Calculated properties

Within r2SCAN+D3(BJ), O4Se2V3 [P3m1, no. 156] is found to have a mean density of states in a window of roughly ±0.2 eV centred on E_F of 0.449 states/eV per atom, a degree of spin polarisation around E_F of -26.40 % and a maximum atom-resolved spin moment of 0.887 Bohr magnetons.